Calculated properties

Mo(110) (clean), band of the antisymmetric stretch of H bonded to Mo and Si (mixed with the symmetric stretch of H bonded to Mo and Si; 2 modes per cell) at the reacting site after the step SiH2Cl2 → SiH2Cl* + Cl*, 1.1 nm² cell by r²SCAN+rVV10 (remark: the product may have lower forms) => share of the named motion in the band 70 %
amorphous InGaZnO4 surface carrying 6.9 × 10¹⁴ OH/cm², band of the bend of OH bonded to Ga and In (mixed with the antisymmetric deformation of SiH3 bonded to O; the higher in wavenumber of 2 such; 2 modes per cell) at the reacting site before the step O-H* + O-SiH3* → (O)2SiH2* + H2 (earlier: SiH3(NiPr2) binds at O-H and loses NiPr2 as HNiPr2), 1.2 nm² cell by r²SCAN+rVV10 (remark: one small patch, and a learned potential made the glass) => share of the named motion in the band 44 %
α-cristobalite SiO2(101) slab bearing 4.9 single silanols (≡Si-OH) per square nanometer of surface, band of the bend of CH bonded to two C (mixed with the C-C stretch of CH bonded to two C; the highest in wavenumber of 8 such; one mode per cell) at the reacting site after the step O-H* + SiPh(OMe)3 → O-SiPh(OMe)2* + MeOH, 1.6 nm² cell by r²SCAN+rVV10 (remark: the product may have lower forms) => share of the named motion in the band 63 %
clean Si(100)-p(2×2) with buckled dimers, band of the Hf-Cl stretch of Cl bonded to Hf (mixed with the motion of the slab's own bonds; the lower in wavenumber of 2 such; 2 modes per cell) at the reacting site after the step HfCl4 → HfCl3* + Cl*, 1.2 nm² cell by r²SCAN+rVV10 (remark: the product may have lower forms; less sure, as it couples to atoms that were held) => share of the named motion in the band 55 %